First-principles data

Q: What does PET-OMat-S (machine-learned potential) give for a (100) slab of CoNiSi$_{2}$ (Pmn2$_{1}$, orthorhombic) (thickness t = 4.7 Å)?
A: The surface energy is 1.89 J/m2.

Task: estimate the WC result for HAl5O8 (P63mc).
Answer: theoretical width of the largest electronic gap close to E$_{F}$ 5.026 eV and theoretical E$_{LUMO}$ − E$_{HOMO}$ 5.026 eV

Task: estimate the MACE-MPA-0+D3(BJ) (machine-learned potential) result for HfGeO4 (P21/m).
Answer: G$_{VRH}$ 42.21 GPa, modulus of elasticity (Hill average) 109.7 GPa, ω$_{max}$(Γ) of the simulation cell 849.2 cm⁻¹, Poisson's ratio (Hill) 0.299, isotropic aggregate V$_{P}$ 4.356 km/s and transverse sound velocity v$_{t}$ of the polycrystalline aggregate 2.332 km/s

Task: estimate the PBE result for a (001) slab of Y$_{2}$HfO$_{5}$ (Cmcm, orthorhombic) (thickness t = 16.3 Å).
Answer: ⟨d$_{NN}$⟩ 2.105 Å, height difference between the highest and lowest nuclei in the film 14.42 Å and minimum distance between any two atoms 1.967 Å